Task: estimate the PBEsol, on the structure from r2SCAN+rVV10 result for monoclinic AgSb$_2$Se$_3$Cl (space group P2$_1$/m).
Answer: optical dielectric constant ε$_∞$ (PBEsol) 15.64

Task: estimate the PBEsol, on the structure from r2SCAN result for K2Pb2Se3 (space group R3).
Answer: optical dielectric constant ε$_∞$ (PBEsol) 7.54

Task: estimate the PBEsol, on the structure from r2SCAN result for ZrSn2S6 (space group C2/m).
Answer: optical dielectric constant ε$_∞$ (PBEsol) 7.96